In₂GaTe₂Se in I4mm, tetragonal, neutral Te antisite on the Ga site, supercell of 30 atoms
functional: r2SCAN+D3(BJ)
density of electronic states g(E) within roughly 0.4 eV on either side of the Fermi level: 0.385 states/eV per atom

Nb₄N₅ in I4/m, tetragonal, B substitutional on N (4-fold site), 1 out of 20
functional: GGA-PBEsol
substitution energy E_sub: 3.28 eV